{"formula": "three-coordinate oxygen vacancy neighboring niobium and strontium in HfO2 at a relative chemical potential Δμ(O) of −2 eV", "xc": "r2SCAN (Freysoldt)", "thermodynamic trap depth for the first electron [eV]": 1.86, "defect correlation energy U [eV]": 0.527, "binding energy [eV]": 2.25}